hybrid DFT (HSE06) gives La2AlN3 (#15) a theoretical lowest direct bandgap of 2.62 eV and a theoretical SOC-corrected band gap of 2.57 eV.
hybrid DFT (HSE06) predicts that CuAu2AsS4 (#121) has a theoretical band gap of 0.2 eV.
DFT (r2SCAN) gives PtIn (5 1 -1) (#12) a γ_surf of 1.1 J/m².
DFT (r2SCAN) predicts that NaCl-type scandium monoxide (1 0 0) (remark: on (100), with the saddle 0.56 eV below the gas) has a ΔE‡_diss from NH3(g) (r²SCAN) of 0.00 eV.